At the r²SCAN+rVV10 level, an isolated tantalum adatom on the (100) surface of copper subjected to 3% tensile biaxial strain (remark: functionals disagree on its spin) shows a closest Cu separation at the diffusion saddle point (lowest-barrier hop) of 2.31 Å, a height h at the TS of the most favorable hop, above the top atom of the clean surface of 1.42 Å, a net atomic charge from Bader analysis at the saddle of the easiest hop of 0.73 e and an abs(m_s) of the adatom from Hirshfeld partitioning, saddle point of the lowest-barrier hop of 1.52 μ_B.